Computed values

CoAgCu4 (P4mm), (110) surface, 7.3 Å film
functional: r2SCAN meta-GGA
specific surface energy: 1.5 J m-2